Rh3Cu (P4/mmm)
functional: PBEsol
elastic constant C13: 199.8 GPa
elastic constant C33: 322.0 GPa
elastic constant C44: 166.4 GPa
Drude plasma energy (mean over directions): 6.528 eV
Drude plasma energy (in the basal plane): 6.917 eV
Drude plasma energy (along c): 5.670 eV

rhombohedral CdScAsSe (R3m)
functional: LDA
elastic constant C13: 51.14 GPa
elastic constant C33: 77.00 GPa
elastic constant C44: 6.96 GPa
Poisson's ratio (Hill average): 0.428
longitudinal speed of sound in a polycrystal: 3.903 km/s
transverse speed of sound in a polycrystal: 1.388 km/s

tetragonal Sc2AsSe (P4/mmm)
functional: PBEsol
elastic constant C13: 26.78 GPa
elastic constant C33: 229.3 GPa
elastic constant C44: 41.78 GPa
Poisson's ratio (Hill average): 0.240
longitudinal speed of sound in a polycrystal: 5.778 km/s
transverse speed of sound in a polycrystal: 3.378 km/s

tetragonal CsKRb2Mg4P4 (I4mm)
functional: PBEsol
elastic constant C13: 15.33 GPa
elastic constant C33: 30.89 GPa
elastic constant C44: 14.11 GPa
Poisson's ratio (Hill average): 0.209
longitudinal speed of sound in a polycrystal: 4.196 km/s
transverse speed of sound in a polycrystal: 2.545 km/s

tetragonal La2PdCu (P4/mmm)
functional: PBEsol
elastic constant C13: 54.82 GPa
elastic constant C33: 80.10 GPa
elastic constant C44: 13.02 GPa
Drude plasma energy (mean over directions): 4.996 eV
Drude plasma energy (in the basal plane): 5.099 eV
Drude plasma energy (along c): 4.782 eV

tetragonal HfZnGa2 (P4/mmm)
functional: LDA
elastic constant C13: 79.25 GPa
elastic constant C33: 241.4 GPa
elastic constant C44: 72.06 GPa
Poisson's ratio (Hill average): 0.254
longitudinal speed of sound in a polycrystal: 4.687 km/s
transverse speed of sound in a polycrystal: 2.693 km/s

tetragonal Sn2GeSi5 (P-42m)
functional: HISS
elastic constant C13: 53.83 GPa
elastic constant C33: 143.5 GPa
elastic constant C44: 69.12 GPa
Poisson's ratio (Hill average): 0.218
Vickers hardness (empirical estimate): 8.698 GPa
longitudinal speed of sound in a polycrystal: 6.322 km/s

RuNiCu (P3m1)
functional: PBEsol
elastic constant C13: 135.7 GPa
elastic constant C33: 395.9 GPa
elastic constant C44: 88.92 GPa
Poisson's ratio (Hill average): 0.317
longitudinal speed of sound in a polycrystal: 5.934 km/s
transverse speed of sound in a polycrystal: 3.070 km/s

tetragonal BaEu4Li (P4/mmm)
functional: r2SCAN
elastic constant C13: 9.77 GPa
elastic constant C33: 21.57 GPa
elastic constant C44: 11.41 GPa
largest spin moment on one atom: 7.594 μB
Poisson's ratio (Hill average): 0.246
longitudinal speed of sound in a polycrystal: 2.162 km/s

rhombohedral MgAsO3 (R-3)
functional: PBEsol
elastic constant C13: 97.03 GPa
elastic constant C33: 269.2 GPa
elastic constant C44: 87.07 GPa
Poisson's ratio (Hill average): 0.269
longitudinal speed of sound in a polycrystal: 7.846 km/s
transverse speed of sound in a polycrystal: 4.412 km/s

rhombohedral InGaSSe (R3m)
functional: rev-vdW-DF2
elastic constant C13: 11.56 GPa
elastic constant C33: 34.28 GPa
elastic constant C44: 10.57 GPa
Poisson's ratio (Hill average): 0.247

tetragonal K6Au4BrCl (I4/mmm)
functional: BEEF-vdW
elastic constant C13: 7.42 GPa
elastic constant C33: 32.62 GPa
elastic constant C44: 6.19 GPa
Poisson's ratio (Hill average): 0.270
longitudinal speed of sound in a polycrystal: 2.361 km/s
transverse speed of sound in a polycrystal: 1.325 km/s

trigonal Zr2PtS2Se4 (P3m1)
functional: r2SCAN+rVV10
elastic constant C13: 12.79 GPa
elastic constant C33: 36.06 GPa
elastic constant C44: 13.97 GPa
Poisson's ratio (Hill average): 0.217

rhombohedral ScCuOS (R-3m)
functional: PBEsol
elastic constant C13: 94.74 GPa
elastic constant C33: 220.1 GPa
elastic constant C44: 72.32 GPa
Poisson's ratio (Hill average): 0.314
longitudinal speed of sound in a polycrystal: 6.619 km/s
transverse speed of sound in a polycrystal: 3.449 km/s

tetragonal LaCoAs (I4_1md)
functional: PBEsol
elastic constant C13: 89.50 GPa
elastic constant C33: 180.2 GPa
elastic constant C44: 36.24 GPa
largest spin moment on one atom: 0.146 μB
Poisson's ratio (Hill average): 0.339
longitudinal speed of sound in a polycrystal: 4.659 km/s

hexagonal AgCu2Ga (P-6m2)
functional: PBEsol
elastic constant C13: 89.71 GPa
elastic constant C33: 217.0 GPa
elastic constant C44: 42.88 GPa
Poisson's ratio (Hill average): 0.340
longitudinal speed of sound in a polycrystal: 4.548 km/s
transverse speed of sound in a polycrystal: 2.237 km/s

MgZn2Se3 (P3m1)
functional: PBEsol
elastic constant C13: 36.48 GPa
elastic constant C33: 103.7 GPa
elastic constant C44: 17.68 GPa
Poisson's ratio (Hill average): 0.330
longitudinal speed of sound in a polycrystal: 4.362 km/s
transverse speed of sound in a polycrystal: 2.196 km/s

defect chalcopyrite ZnAl2Te4
functional: PBEsol
elastic constant C13: 26.32 GPa
elastic constant C33: 52.49 GPa
elastic constant C44: 28.73 GPa
Poisson's ratio (Hill average): 0.247
longitudinal speed of sound in a polycrystal: 3.535 km/s
transverse speed of sound in a polycrystal: 2.049 km/s

tetragonal WZn2Ga (P4/mmm)
functional: HSE06
elastic constant C13: 133.5 GPa
elastic constant C33: 187.2 GPa
elastic constant C44: 95.78 GPa
Poisson's ratio (Hill average): 0.317

tetragonal Zr2NbAg (P4/mmm)
functional: PBEsol
elastic constant C13: 99.67 GPa
elastic constant C33: 136.0 GPa
elastic constant C44: 60.43 GPa
Drude plasma energy (mean over directions): 4.664 eV
Drude plasma energy (in the basal plane): 4.774 eV
Drude plasma energy (along c): 4.436 eV

rhombohedral MgSnGe2O6 (R3)
functional: rVV10
elastic constant C13: 14.82 GPa
elastic constant C33: 54.85 GPa
elastic constant C44: 20.98 GPa
Poisson's ratio (Hill average): 0.231

NbVMo2 (P4/mmm)
functional: r2SCAN
elastic constant C13: 151.0 GPa
elastic constant C33: 383.6 GPa
elastic constant C44: 48.90 GPa
Poisson's ratio (Hill average): 0.359
longitudinal speed of sound in a polycrystal: 6.019 km/s
transverse speed of sound in a polycrystal: 2.826 km/s

LaNiCu2 (R3m)
functional: PBEsol
elastic constant C13: 55.03 GPa
elastic constant C33: 139.0 GPa
elastic constant C44: 18.75 GPa
Drude plasma energy (mean over directions): 3.634 eV
Drude plasma energy (in the basal plane): 4.072 eV
Drude plasma energy (along c): 2.540 eV

rhombohedral KSbTe2 (R3m)
functional: PBEsol
elastic constant C13: 18.75 GPa
elastic constant C33: 48.23 GPa
elastic constant C44: 16.56 GPa
Poisson's ratio (Hill average): 0.275
longitudinal speed of sound in a polycrystal: 3.152 km/s
transverse speed of sound in a polycrystal: 1.757 km/s